{"compound": "Mo", "space_group": "Im-3m", "system": "stretched along [210], otherwise unconstrained", "method": "DFT (PBEsol)", "remark": "the same calculation in r2SCAN missed its lab check", "ideal tensile strength σ_ideal at the first Cauchy stress maximum [GPa]": 26.2}
{"compound": "TaC", "space_group": "Fm-3m", "system": "Mn on Ta's site, rich limits set by the pure elements or spontaneous vacancies, ignoring other compounds", "method": "RPBE on r2SCAN geometries", "remark": "not checked against measurements", "Mn impurity formation energy in the Ta-rich limit, referenced to bulk Mn [eV]": 1.24, "Mn impurity formation energy in the C-rich limit, referenced to bulk Mn [eV]": 0.83}
{"compound": "TiN(111) with θ(O) = 1 at the next N sites and θ(H) = 1/3 on top of the O", "system": "reaction O-H* + HfI4 → O-HfI3* + HI, 0.93 nm² surface unit cell", "method": "optB88-vdW//r2SCAN+rVV10", "remark": "r2SCAN+rVV10 missed its lab check on barriers", "reaction barrier from the adsorbed state [eV]": 0.64, "E_TS relative to the separated reactants [eV]": -0.84}
{"compound": "HBr adsorbed on 4H-SiC(0001), with one OH on each top Si atom", "system": "coverage 1.02 per nm², intact", "method": "r2SCAN+rVV10", "remark": "not checked against measurements; an idealized termination", "ΔE_ads (negative means binding) [eV]": -0.31}
{"compound": "zinc-blende GaAs", "space_group": "F-43m", "system": "C on As's site next to a vacancy of As, charge 0, atom: As with 4 Ga at 2.41 to 2.48 Å, 4.0 Å from the defect", "method": "r2SCAN ΔSCF", "remark": "such values missed their lab check; one k-point can split like atoms by about 0.3 eV", "As 3d core-level binding energy shift from the defect-free crystal [eV]": 0.15, "initial-state contribution to the As 3d core-level shift relative to the perfect crystal [eV]": 0.17, "final-state term of the As 3d CLS (referenced to the defect-free bulk) [eV]": -0.02}
{"compound": "the gas-phase dissociation SiOF(OH) → SiO(OH) + F", "method": "B2GP-PLYP-D3(BJ)//ωB97X-D3(BJ)", "remark": "not checked against measurements", "dissociation energy at 0 K [eV]": 6.26}
{"compound": "wurtzite GaN", "space_group": "P63mc", "system": "Mo(i) center, overall spin moment 2 μB when the defect charge is +2, 1 μB when it is +1", "method": "HSE06 hybrid DFT", "(2+/1+) thermodynamic transition level above the valence band edge [eV]": 2.42, "(2+/1+) thermodynamic transition level below the conduction band edge [eV]": 0.79}
{"compound": "non-crystalline InGaZnO4", "system": "O atom (of a hydroxyl; neighbours Zn at 1.93 Å (which has 4 O), In at 2.08 Å (6 O); H at 0.986 Å; 0.99 Å from the defect) at interstitial H (charge +1; as a hydroxyl; nearest metals Zn at 2.5 Å, In at 2.6 Å, Ga at 3.0 Å, In at 3.0 Å and In at 3.2 Å)", "method": "r2SCAN meta-GGA", "remark": "not checked against measurements; a learned potential made the glass; includes a lasting rearrangement of the glass; without the cell's charged background, about 0.2 eV higher per unit of positive charge; with the core hole its sign may differ", "initial-state O 1s core-level binding energy shift relative to the O average in the defect-free film [eV]": 0.14, "defect-induced initial-state shift in the O 1s binding energy of the same atom [eV]": 0.55}